Task: estimate the PBE+D3(BJ) result for a sheet of 1T-HfSe2 (P-3m1) (1 layer).
Answer: energy of cleavage 0.43 J/m2

Task: estimate the SCAN result for Hf2ZrTi3NiAl2 (Pm).
Answer: D(E) averaged from about 0.4 eV below to about 0.4 eV above EF 0.968 states/eV per atom